Computed values

Ga₂Se₃ monolayer (α-In₂Se₃ prototype), at +4% biaxial strain, uniform polarization reversal at fixed lattice, starting with the fourfold metal below and sixfold above, s is the path length over all atoms; r2SCAN+rVV10 (remark: not checked against measurements); energy relative to the start at s = 2.17 Å: -40.7 meV per 5-atom cell; energy relative to the start at s = 2.46 Å: -43.5 meV per 5-atom cell